Formula; Space group; Theory; Result; experiment
orthorhombic Sc2W3O12; -; DFT-r2SCAN; "energy above hull 0.0 meV/atom; cohesive energy 6.68 eV/atom; density 4.43 g/cm³; formation energy with spin-orbit coupling -2.786 eV/atom"; density = 4.49 g/cm³, formation enthalpy = -4657 kJ/mol
tetragonal Sr5ZnGa2; I4/mcm; DFT-r2SCAN; volume 36 Å³/atom; -
trigonal CaMgPt2Al2; P-3m1; DFT-r2SCAN; states at the Fermi level 0.41 per eV per atom; -
V3O4F2; C2/m; DFT-HSE06; sizes of the largest moments within atomic spheres (V) 1.52 μB; -
triclinic C20H16CoN6O10; P-1; r²SCAN+rVV10; volume 9 Å³/atom; -
orthorhombic PbCo(SeO3)2; Pna21; r²SCAN+U; Curie Weiss temperature -19 K; -
monoclinic Rb3RhF6; C2/m; DFT-r2SCAN; "energy above hull 0.0 meV/atom; cohesive energy 3.90 eV/atom; density 4.21 g/cm³"; -
orthorhombic KCuThSe2S; Cmcm; r²SCAN+rVV10; mean electron effective mass 0.86 m_e; -
cubic Cs2CdZnF6; Fm-3m; DFT-HSE06; calculated band gap 5.8 eV; -
triclinic C14H20Co3N22O10; P-1; r²SCAN+rVV10 shifted to the HSE06 gap; "refractive index at 589 nm (at 28° from b) 1.55; refractive index at 589 nm (at 14° from c) 1.65; refractive index at 589 nm (at 43° from a) 1.75"; -
trigonal PbMgHgF6; P-31c; DFT-r2SCAN; mean electron effective mass 0.91 m_e; -
orthorhombic SrLaAgSeS2; Cmcm; r²SCAN+rVV10; "electrons per atom (filled shells, Ag 4d) 9.8; band centre from the valence band top (filled shells, Ag 4d) -3.74 eV; electrons per atom (filled shells, La 5d) 1.9; electrons per atom (filled shells, La 4f) 0.2; band centre from the valence band top (filled shells, La 4f) -1.18 eV; electrons per atom (filled shells, Se 4p) 5.0"; -